Computed values

formula  theory  stretched Si-Br bond length in the TS geometry (bond breaking) [Å]  ν_imag of the transition state (magnitude, slab frozen) [cm⁻¹]  net QTAIM charge on the adsorbate in the transition state [e]  zero-point vibrational energy correction to the forward reaction barrier [eV]
cleavage of bromine from surface-bound SiBrCH3, with SiCH3 and Br both staying adsorbed, on Mo5Si3(110) terminated by silicon  rev-vdW-DF2  2.75  89  -0.30  -0.01